RPBE//rev-vdW-DF2 predicts that the (110) surface of PdAl (P213) (outer planes as cut: Al/AlPd/Pd/Pd at depths of 0.0/0.7/1.4/1.7 Å) (remark: not checked against measurements) has an E_vac − EF of 4.43 eV.

DFT-r2SCAN gives an O atom (bonded to 1 In and 2 Zn; 2.49 Å from the defect) at interstitial H (charge -1; as H on metal; nearest metals Zn at 1.6 Å, In at 2.0 Å, Zn at 3.2 Å, Zn at 3.3 Å and In at 3.7 Å) in low-density a-InGaZnO4 model with ρ = 5.53 g·cm⁻³ (remark: not checked against measurements; a learned potential made the glass; usually not the lowest form at this charge; without the cell's charged background, about 0.2 eV higher per unit of positive charge; with the core hole its sign may differ) an initial-state oxygen 1s core-electron binding energy minus its mean value in the film without defects of -0.68 eV and an O 1s BE shift (initial state only, same atom, defective minus pristine) of -0.55 eV.

r²SCAN+rVV10 gives SiH2(NHtBu)2 adsorbed on bare Co(0001) (molecular adsorption, coverage 0.68 nm⁻²) (remark: at best metastable, as a reacted form is lower in r2SCAN+rVV10) a shortest Si-Co bond length between adsorbate and surface of 2.25 Å, a shortest N-Co bond length between adsorbate and surface of 2.21 Å, a shortest H-Co bond length between adsorbate and surface of 1.57 Å, a largest-magnitude change in Si-H bond length on adsorption (signed) of 0.259 Å, a largest-magnitude change in Si-N bond length on adsorption (signed) of 0.082 Å and a largest-magnitude change in C-N bond length on adsorption (signed) of 0.031 Å.

scalar-relativistic r²SCAN predicts that an isolated pair of neutral Ne and Ga atoms (lowest electronic state found, the interaction energy over the bare nuclei's repulsion) (remark: not checked against measurements) has a ratio of the interatomic potential to the unscreened nuclear Coulomb repulsion at 2.8 Å of 1.7e-05.